Simulation summary

formula	system	functional	remark	energy barrier measured from the isolated adsorbed reactants [eV]
*CH3 + *O → *CH2 + *OH on Mo(321)	-	RPBE//rev-vdW-DF2	-	1.33
reaction Ru(dmpd)* + O* → Ru* + CH3C(CH2)CHC(CH2)(CH3)O* on Ru(10-15)	dmpd: 2,4-dimethylpentadienyl	RPBE//rev-vdW-DF2	a much lower path may exist; an earlier saddle may be higher	2.43